| Compound | Space group | System | Functional | Zn vacancy migration barrier along the lowest-energy path (HSE06) [eV] |
|---|---|---|---|---|
| ZnBeSe2 | I-42d | ion: Zn, by: vacancy, directions: 1 | a search for hops corrected in HSE06 (with a learned potential, which alone relaxed some or all structures) | 0.94 |